Simulation summary

## PbTaSe2 in P-6m2
r²SCAN results
bulk modulus: 66 GPa

## B27 Bi8 F9 O36 in P1, triclinic
r²SCAN+rVV10 results
bulk modulus: 39 GPa